r²SCAN gives Be6CoFe in Fm-3m a magnetic moment of 0.4 μ_B/atom.